Calculated properties

At the LAK on r²SCAN geometries level, a Zn atom (neighbours O at 1.96, 2.01, 2.02 and 2.03 Å; nearest metal Zn at 2.80 Å; 5.07 Å from the defect) at an O vacancy holding one H (charge 0; as H on metal; the missing O was bonded to 1 In, 1 Ga and 1 Zn; nearest metals In at 1.8 Å, Zn at 2.0 Å, Ga at 2.3 Å, In at 3.7 Å and Zn at 4.1 Å) in low-density non-crystalline InGaZnO4 (mass density 4.75 g/cm³) (remark: not checked against measurements; a learned potential made the glass; the isotropic part lacks core polarization; this form is never the stable one in HSE06) shows an isotropic ⁶⁷Zn hyperfine coupling of 9.1 MHz, a principal ⁶⁷Zn hyperfine value (smallest in size) of 8.2 MHz, a principal ⁶⁷Zn hyperfine value (middle in size) of 8.5 MHz and a principal ⁶⁷Zn hyperfine value (largest in size) of 10.6 MHz.
According to r²SCAN on HSE06 geometries, the complex formed by C on the Si site and B on the Si site (C_Si–B_Si) in low quartz (silicon dioxide) (charge 0, spin 1/2, about C1 symmetry, nucleus: B with 3 O at 1.36 to 1.37 Å, part of the defect, 3.97 Å from the atom with the most spin) has a quadrupole coupling eQVzz/h of ¹¹B of 3.36 MHz and a net spin on the atom (in its Voronoi cell) of 0.000 electrons.